First-principles data

| crystal | symmetry | functional | result |
|---|---|---|---|
| HfMo2Si3C6 | P3m1 | PBEsol | energy of formation 0.08 eV/atom |
| Cu3VO4 | P-3m1 | PBEsol+DMFT | largest lasting moment of a d shell in the paramagnet 0.000 μB; largest instantaneous moment of a d shell 1.538 μB |
| V5Cr4 | I4/mmm | r2SCAN | density of states within about 0.2 eV of the Fermi level 0.956 states/eV per atom |
| Pb2Cd6Se4Te3S | Fmm2 | r2SCAN | mean electron mass 0.27 m_e |